At the SevenNet-0 (machine-learned potential) level, the (11-20) facet of ordered In0.5Ga0.25Al0.25N [P3m1] (6.7 Å thick film) shows a γ_surf of 1.16 J m⁻².

At the LDA level, the (100) facet of orthorhombic calcium manganite (7.9 Å thick film) (remark: not the ground state) shows a γ_surf of 1.58 J m⁻².

At the PET-OMAD-S (machine-learned potential) level, the (001) facet of monoclinic zirconia [P21/c] (10.4 Å thick film) shows a γ_surf of 1.50 J m⁻². Experiment gives ZrO2 (monoclinic, P21/c) a mean surface energy of 1.9 J/m² (surface enthalpy, derived from calorimetric data).

At the GGA-PBE level, the (110) facet of niobium nitride [I41md] (4.1 Å thick film) shows a γ_surf of 2.59 J m⁻².